Computed values

| Compound | Symmetry | System | Theory | Result |
|---|---|---|---|---|
| LiAuO | Fddd | at 20 GPa | DFT (r2SCAN) | volume 10.8 Å³/atom |
| trigonal Ge2As2Te5 | P-3m1 | -1% equibiaxial strain in (0001) | rev-vdW-DF2 | volume 27.4 Å³/atom |
| triclinic Rb2Fe2P2O9 | P-1 | - | PBE+U | net magnetic moment μ 0.00 Bohr magnetons per atom |
| tetragonal Sr3Rh2O7 | I4/mmm | - | MACE-MPA-0 (machine-learned potential) | E_f -1.93 eV/atom |
| monoclinic Zr3Ti4N7 | C2/m | uniaxially strained by -0.8% along [001] | DFT-PBEsol | volume 10.4 Å³/atom |
| orthorhombic VW2 | Fmmm | -1.6% equibiaxial strain in (001) | RPBE | D(E) averaged from about 0.2 eV below to about 0.2 eV above E_F 0.586 states/eV per atom; average Fermi velocity 5.882 10⁵ m/s; E(ε) − E(0) 11.11 meV per atom; average of the two in-plane principal stresses (tension taken as positive) -7.249 GPa |
| MgLu2O4 | I4/mmm | at 6 GPa | MACE-MPA-0+D3(BJ) (machine-learned potential) | lowest zone-center optical phonon frequency (negative if imaginary) -98.89 1/cm |
| orthorhombic In2Al2AsSb3 | Pmm2 | -0.8% equibiaxial strain in (100) | DFT-PBEsol | longest In–neighbour distance in the first coordination sphere 2.786 Å; lattice strain Δd/d_0 of the (100) planes 0.577 % |